Simulation summary

- Zr2TiN2 [C2/m], interstitial S: r2SCAN change in total magnetic moment of the cell on adding one S atom 0.00 μB
- cubic Zr3ScN4 [Pm-3m, no. 221], S interstitial (S(i)): r2SCAN change in total magnetic moment of the cell on adding one S atom 0.00 μB
- orthorhombic Co2FeB [Pnma, no. 62], S interstitial (S(i)): r2SCAN change in total magnetic moment of the cell on adding one S atom -2.57 μB
- monoclinic TaSc5N6 [C2/m, no. 12], S interstitial (S(i)): r2SCAN change in total magnetic moment of the cell on adding one S atom 0.00 μB
- monoclinic Ta2Hf2C3 [C2/m, no. 12], S interstitial (S(i)): r2SCAN change in total magnetic moment of the cell on adding one S atom 0.00 μB
- Y4HfN5 [I4/m], interstitial S: r2SCAN change in total magnetic moment of the cell on adding one S atom 0.00 μB
- Hf2InN [P63/mmc], interstitial S: r2SCAN change in total magnetic moment of the cell on adding one S atom 0.00 μB
- HfTa2N [P4/nmm], interstitial S: r2SCAN change in total magnetic moment of the cell on adding one S atom 0.00 μB